First-principles data

LiCdInSe3 [Cm] | r2SCAN | effective mass of electrons: 0.18 m_e
Hf6Ga2Ge [P4/mmm] | MACE-MPA-0 (machine-learned potential) | lowest optical phonon frequency at Γ (imaginary shown as negative): -37.30 1/cm
Cd3SiO [Imma] | MACE-MPA-0 (machine-learned potential) (remark: without LO-TO splitting) | highest optical phonon frequency at Γ: 292 1/cm
ReFe2Si3 [Cmmm], on the lattice of MnFe2Si3 | vdW-DF2 | magnetization M: 0.52 μB per atom
FeCo3Ni2 [Cmmm] | LDA | mean density of states in a window of roughly ±0.2 eV centred on E_F: 1.136 states/eV per atom | spin polarization near E_F: -66.29 % | maximum local spin moment: 2.542 Bohr magnetons
Ti3Zn5 [Pmmm] | MVS | magnetization M: 0.25 μB per atom
Co2WSi3 [P-4m2], (001)-plane biaxial strain: +0.8% | r²SCANh | calculated bandgap: 0.82 eV
beta-silver gallate, +3.6% shear, axes [001] and [010] | PBEsol | spectral reflectance at 589 nm: 15.67 % | RI at 589 nm: 2.226 | k (589 nm): 0.390 | RI at 193 nm: 1.911 | k (193 nm): 0.733
RuPt5 [C2/m], under 16 GPa pressure | AM05 | mean density of states in a window of roughly ±0.2 eV centred on E_F: 1.379 states/eV per atom
LiP3O8 [C2/m] | HSE06 (remark: doubtful: it relaxed to a cell whose proportions differ from the given one's by over 8%) | calculated min. direct gap: 7.132 eV | median optical excitation energy: 15.58 eV
InB3N4 [Amm2] | MS1 | calculated bandgap: 0.78 eV
K2Sb2TeSe3 [P1] | SCAN | effective mass of electrons: 0.39 m_e
MnFeGe2 [P4/mmm], at the lattice parameters of MnFeSi2 | OFR2 | magnetization M: 0.13 μB per atom
ordered Zr0.75Ti0.25Se2 [Cmmm], +1.5% strain applied along the [010] axis | GFN1-xTB (tight binding) | volume: 24.6 Å^3/atom
GeNiSi [Pnma] | PET-OMat-S (machine-learned potential) | ΔH_f: -0.12 eV/atom
Ag4CuIn3 [P2/m] | PBEsol | lattice constant a: 4.855 Å | cell parameter along the b axis: 3.190 Å | unit cell dimension c: 9.404 Å | crystallographic density D_x: 9.602 g cm⁻³ | mean nearest-neighbour distance: 2.782 Å | interaxial angle β in the conventional cell: 94.75 deg
MnPd4Pt [C2/m], +1% biaxial strain in the (001) plane | PBEsol | calculated bandgap: 0.00 eV
TiPt2S2Se4 [P-3m1], (0001)-plane biaxial strain: +1% | rev-vdW-DF2 | mean density of states in a window of roughly ±0.2 eV centred on E_F: 0.398 states/eV per atom | E_strain: 1.857 meV/atom | mean biaxial stress (tension positive): 1.488 GPa
CsBrF6 [R-3m], +1.5% uniaxial strain along [0001] | GLLB-SC | calculated bandgap: 6.13 eV
RbKPb2P2 [P3m1] | r2SCAN | ΔH_f: -0.40 eV/atom
CsMg2Cd2As3 [Pmmm] | SCAN0 | calculated min. direct gap: 2.066 eV
NaLa2TaO6 [P21/c], (100)-plane biaxial strain: +2.4% | PBEsol | E_strain: 9.115 meV/atom | mean biaxial stress (tension positive): 4.568 GPa
Sc2Zn [I4/mmm] | PET-OMat-S (machine-learned potential) | bulk modulus: 61 GPa
VMn2Si [P4/mmm] | WC | mean density of states in a window of roughly ±0.2 eV centred on E_F: 0.814 states/eV per atom | Fermi-surface average of v_F: 2.398 10⁵ m/s | spin polarization near E_F: -52.39 % | maximum local spin moment: 0.532 Bohr magnetons | magnetocrystalline anisotropy energy E_MCA (positive favors an easy axis): 0.011 meV/atom | volumetric magnetocrystalline anisotropy K_mc (positive for easy axis, negative for easy plane): 0.163 MJ/m³